DFT results

Formula  Space group  Case  Method  Remark  Result
ZrTaSiGe3  Pmm2  1 + 1 superlattice  PBEsol  -  K0 142 GPa
rhombohedral NbMoSe4  No. 160  2 + 2 superlattice  r2SCAN+D3(BJ)  -  formation energy from the elements -0.85 eV/atom
tetragonal PtAuNiGa  No. 123  2 + 2 superlattice  LDA  doubtful  mean density of states in a window of roughly ±0.4 eV centred on EF 0.714 states/eV per atom
monoclinic K2NbCl2Br4  No. 12  -  r2SCAN  -  mean density of states in a window of roughly ±0.4 eV centred on EF 0.768 states/eV per atom
Sr2AgPdAu8  P-6m2  2 + 2 superlattice  MS-B86bl  -  theoretical band gap Eg 0.00 eV
hexagonal AgHgAlGaO4  No. 187  2 + 2 superlattice  rMGGAC  -  mean density of states in a window of roughly ±0.4 eV centred on EF 0.277 states/eV per atom
Ti3Sb  Cmcm  -  HSE06  doubtful: it includes the strain energy of another functional's geometry  formation energy from the elements -0.40 eV/atom
tetragonal Sc4Co3Ga  No. 123  -  LDA (VWN)  -  mean density of states in a window of roughly ±0.4 eV centred on EF 0.602 states/eV per atom; maximum spin magnetic moment on a single atom 0.000 Bohr magnetons
LiNbO3-type ZnTiO3  -  -  PBEsol  -  mean atomic volume 10.2 Å3/atom
orthorhombic ZrTa3Sn2  No. 42  -  MGGAC  -  mean density of states in a window of roughly ±0.4 eV centred on EF 0.620 states/eV per atom
orthorhombic MnNi5  No. 38  -  r2SCAN  -  mean atomic volume 11.0 Å3/atom
tetragonal TiGeO4  No. 141  -  r2SCAN  -  CBM effective mass 3.17 m₀
MnFeNi4GaSi  P4/mmm  3 + 3 superlattice  HSEsol  -  net magnetization 1.09 μB per atom
RhAuCd2In2  P4mm  1 + 1 superlattice  HSE06  -  formation energy from the elements -0.25 eV/atom
tetragonal Lu6InPbC2  No. 123  1 + 1 superlattice  r2SCAN  -  mean density of states in a window of roughly ±0.4 eV centred on EF 0.277 states/eV per atom
monoclinic ZnHgAs2P2  No. 5  1 + 1 superlattice  PBEsol  -  mean density of states in a window of roughly ±0.4 eV centred on EF 0.087 states/eV per atom
Ag4Pb2Se3S3  Cm  2 + 2 superlattice  PBEsol  -  density ρ 6.237 g/cm^3; mean nearest-neighbour (NN) spacing 2.528 Å; unit-cell edge length a 7.214 Å; unit-cell parameter b 12.61 Å; lattice parameter c 13.80 Å; β (conventional cell) 90.17 °
tetragonal MoBO4  No. 82  -  HSE06  doubtful: it includes the strain energy of another functional's geometry  formation energy from the elements -2.03 eV/atom
CoFeAl4  P4/mmm  -  PBEsol  -  K0 153 GPa
monoclinic Zr8MnNi  No. 12  1 + 1 superlattice  r2SCAN  -  mean Mn–neighbor distance (8 nearest neighbors) 2.756 Å
orthorhombic SrCaIr2  No. 26  -  r2SCAN  -  mean density of states in a window of roughly ±0.4 eV centred on EF 0.501 states/eV per atom
rhombohedral Sb3Te2  No. 166  -  r2SCAN  -  formation energy from the elements -0.04 eV/atom
monoclinic Pt3PdCoNiSi6  No. 6  -  OFR2  -  mean density of states in a window of roughly ±0.4 eV centred on EF 0.166 states/eV per atom
monoclinic NbMoAs2  No. 5  3 + 3 superlattice  PBEsol  -  elastic-constant Debye temperature TD 447.8 K
MoWIrPt5  Amm2  1 + 1 superlattice  r2SCAN  -  mean atomic volume 15.2 Å3/atom
SiP  -  two-dimensional (2D) nanosheet, two layers, parallel, P over Si  vdW-DF3-opt2  -  CBM depth below vacuum 4.74 eV
triclinic SrCaMo2O8  No. 2  2 + 2 superlattice  r2SCAN  -  mean atomic volume 13.8 Å3/atom
orthorhombic HfZr2Rh3  No. 71  -  r2SCAN  -  mean density of states in a window of roughly ±0.4 eV centred on EF 0.473 states/eV per atom
tetragonal Y2ZnMg  No. 123  -  PBEsol  -  mean atomic volume 24.2 Å3/atom
Fe3CoAl4  P4/mmm  -  TM  -  theoretical band gap Eg 0.00 eV
tetragonal LaPrS2Cl2  No. 99  1 + 1 superlattice  PET-OMat-S (machine-learned potential)  -  elastic-constant Debye temperature TD 292.3 K
monoclinic Bi2TaVO8  No. 13  2 + 2 superlattice  PBEsol  doubtful  CBM effective mass 1.86 m₀